Simulation summary

[HSE06 (relaxed in HSE06)] H_i in low-density a-InGaZnO4 (ρ = 5.24 g/cm³), 168-atom cell, configuration 6, Fermi energy at the conduction band edge, ½H2 reference (remark: a learned potential made the glass; not checked against measurements; includes a lasting rearrangement of the glass): energy of formation at the most favourable site as a hydroxyl group with two neighbouring trapped electrons (charge -1) = -0.22 eV
[rev-vdW-DF2//r2SCAN+rVV10] single-silanol-terminated (101) surface of α-cristobalite SiO2 with a hydroxyl density of 4.9 nm⁻², etch step (*O)3HfF + H2O(g) → (*O)2HfF(OH)···*OH (H2O adding across the Hf-O back bond; Hf in place of the reacting Si atom), cell area 1.63 nm² (remark: not checked against measurements): energy of adsorption before reaction (negative = favourable) = -1.02 eV, ΔE_rxn from isolated reactants to product = -0.30 eV, ΔE_rxn (separated reactants → product, best site found) = -0.71 eV